crystal & theory & remark & result \\
\hline
a single Si adatom on 4H-SiC(0001), with one H on each top Si atom & r2SCAN+rVV10 & the adatom is metastable, as it's lower once it enters or rearranges the surface; it has partly or wholly broken a bond of the surface & distance to the closest H atom at the energetically most favorable site 1.51 angstrom; adatom z coordinate at its ground-state site, with the clean surface's topmost atom at z = 0 0.96 angstrom; Bader charge in the most favourable adsorption site 0.80 e; abs(m$_s$) of the adatom from Hirshfeld partitioning, lowest-energy adsorption site 0.00 Bohr magnetons \\
isolated Pd adatom on H-covered Ru(0001) (1 ML H, fcc sites) & r2SCAN+rVV10 & - & nearest-neighbour distance to H at the saddle point for the most facile hop 1.65 angstrom; vertical distance above the clean surface's outermost atom at the saddle of the minimum-barrier hop 1.18 angstrom; Bader charge at the transition state of the lowest-barrier hop 0.05 e; magnitude of the adatom's Hirshfeld spin moment at the transition state of the lowest-barrier hop 0.00 Bohr magnetons \\
one Y adatom on a θ-TaN(0001) slab whose next N layer is wholly NH & rev-vdW-DF2 & an idealized termination & nearest-neighbour distance to H at the saddle point for the most facile hop 2.07 angstrom; vertical distance above the clean surface's outermost atom at the saddle of the minimum-barrier hop 0.44 angstrom; Bader charge at the transition state of the lowest-barrier hop 1.68 e; magnitude of the adatom's Hirshfeld spin moment at the transition state of the lowest-barrier hop 0.00 Bohr magnetons \\